Calculated properties

1. Ag in place of one Ni atom in the top plane of the ferromagnetic Ni(100) surface: rev-vdW-DF2 vertical position of Ag above the clean surface's outermost atoms 0.48 Å, deviation of the silver atom from the regular lattice position 0.48 Å, r(Ag–nearest Ni) 2.58 Å, Bader charge of the silver atom -0.07 e, change in the slab's total magnetization -1.0 μB, largest shift in a host atom's position 0.06 Å
2. SiCl₄ adsorbed on Si-terminated Mo₃Si(110) precovered with 7.4 Cl per nm², 1.35 nm² cell: rev-vdW-DF2 (remark: this method missed its lab check on clean surfaces) adsorption energy E_ads (negative = bound) -0.34 eV, coverage-induced change in adsorption energy from the clean surface (positive if weaker) 0.10 eV